First-principles data

Task: estimate the r2SCAN with HSE06's opening result for amorphous SiO2/largely crystalline HfO2 with a layer of Ba oxide (remark: a learned potential made the glass).
Answer: calculated slab band gap 4.545 eV

Q: What does r2SCAN with HSE06 band edges give for interstitial B in calcite-type InBO3 (R-3c) (remark: further charges may be stable)?
A: The emission bandwidth at room temperature for hole capture by a center of charge +1 is 0.86 eV.